Computed values

* ZnInGaO4 in R3m, Au on Ga's site, ordered model, neutral, 1e20 defects/cm³, 300 K, relaxation-time approximation: PBEsol (partly with r2SCAN force constants) + T-matrix and Boltzmann transport (remark: the same calculation in r2SCAN missed its lab check; the real, disordered material conducts heat much less well) phonon mean free path (below which 50% of the heat is carried) 180 nm